Calculated properties

## Co4NiGe10 [I4/mmm], on the lattice of Co4NiSi10
DFT (PBE) results
density of states N(E) averaged over approximately EF ± 0.4 eV: 0.310 states/eV per atom

## Ge2SbAlTe5 [P3m1]
DFT (LDA) results
density of states N(E) averaged over approximately EF ± 0.4 eV: 0.213 states/eV per atom

## VW3Ge4Si4 [No. 44], at p = 7.5 GPa
TPSS results
density of states N(E) averaged over approximately EF ± 0.4 eV: 0.263 states/eV per atom

## TaMo2ReS8 [No. 25], biaxial ε∥ = -1%, (010) plane
rev-vdW-DF2 results
density of states N(E) averaged over approximately EF ± 0.4 eV: 0.429 states/eV per atom
elastic strain energy: 3.072 meV per atom
average in-plane stress (tensile positive): -2.413 GPa

## ZrWC [No. 6]
DFT (PBEsol) results
density of states N(E) averaged over approximately EF ± 0.4 eV: 0.463 states/eV per atom
ΔE relative to the Ima2 configuration: -20.52 meV per atom

## Zr3Ta2Nb2N7 [No. 160], constrained to the Ti3Ta2Nb2N7 lattice
DFT (LDA) results
density of states N(E) averaged over approximately EF ± 0.4 eV: 0.345 states/eV per atom

## MnS2 [No. 205]
DFT (LDA) results
remark: doubtful: the average over energy may be far from the value at the Fermi level itself, and can even change the other way
density of states N(E) averaged over approximately EF ± 0.4 eV: 0.769 states/eV per atom

## NbWSe4 [P-3m1], -1.6% biaxial strain in the (0001) plane
r²SCAN+D3(BJ) results
density of states N(E) averaged over approximately EF ± 0.4 eV: 0.380 states/eV per atom
elastic strain energy: 7.842 meV per atom
average in-plane stress (tensile positive): -3.718 GPa